DFT results

PET-MAD-S 1.6 (machine-learned potential) run on CdPtSr₂ (space group No. 160) finished: ΔHf = -0.6 eV/atom
PBEsol run on Bi₃Cd₂MnS₆ (space group No. 12) (remark: not the ground state) finished: ΔHf = -0.3 eV/atom
r2SCAN-L run on BCuTi (space group No. 164) finished: ΔHf = -0.4 eV/atom
SCAN run on AgPbZr (space group No. 139) (remark: doubtful: it includes the strain energy of another functional's geometry) finished: ΔHf = -0.2 eV/atom
r2SCAN run on Bi₂CaHfO₆ (space group No. 146) finished: ΔHf = -2.5 eV/atom
HSE06 run on Ga₄NP₃ (space group No. 156) (remark: doubtful: it includes the strain energy of another functional's geometry) finished: ΔHf = -0.3 eV/atom
r2SCAN+D4 run on GaInSSe (space group No. 186) (remark: doubtful: it includes the strain energy of another functional's geometry) finished: ΔHf = -0.7 eV/atom
HSE06 run on AsSb₂Te (space group No. 12) (remark: doubtful: it includes the strain energy of another functional's geometry) finished: ΔHf = 0.1 eV/atom
vdW-DF3-opt2 run on Cu₃KRb₂Sb₂ (space group No. 166) finished: ΔHf = -0.2 eV/atom
LDA run on C₂₄H₁₄N₂O₂Te₂ (space group No. 14) finished: ΔHf = 0.0 eV/atom
PBEsol run on GaInN₈Sc₆ (space group No. 5) finished: ΔHf = -1.5 eV/atom
TM run on Ag4La3SbO4S4 (space group I4mm) (remark: doubtful: it includes the strain energy of another functional's geometry) finished: ΔHf = -1.8 eV/atom
RPA@r2SCAN run on AsBGaP (space group No. 25) finished: ΔHf = -0.2 eV/atom
HSE06 run on BaFRbTe (space group No. 129) finished: ΔHf = -2.3 eV/atom
r2SCAN+SOC run on Ge₂LaRu₂Sr (space group No. 99) finished: ΔHf = -0.6 eV/atom
r2SCAN run on AuMgRbTe₂ (space group No. 119) finished: ΔHf = -0.9 eV/atom